compound; system; theory; remark; IIR per cell (E ⊥ surface) [km/mol]
α-cristobalite SiO2(101) with 4.9 single silanols per nm²; "band of the skeletal bend at O bonded to C and Hf (mixed with the skeletal bend at Hf bonded to five O; rock of CH3 bonded to C; 2 modes per cell) at the reacting site after the step O-H* + Hf(OEt)4 → O-Hf(OEt)3* + EtOH, 1.6 nm² cell"; rev-vdW-DF2; "not checked against measurements; the product may have lower forms"; 20